Calculated properties

r2SCAN+rVV10 gives the band of the Si-O stretch of OH bonded to Si (mixed with the motion of the slab's own bonds; the lower in wavenumber of 2 such; 4 modes per cell) at the reacting site before the step O-H* + O-Ru(C5H5)* → (O)2Ru* + CpH (earlier: RuCp2 binds at O-H and loses Cp as CpH) on amorphous SiO2 with 4.1 OH/nm² (1.5 nm² supercell) (remark: one small patch, and a learned potential made the glass) a ⟨d⟩ of the stretching bonds of 1.624 angstrom, a longitudinal Cartesian force constant between the bonded atoms of 27.5 eV/Å² and a proportion of the band due to the named motion of 61 %.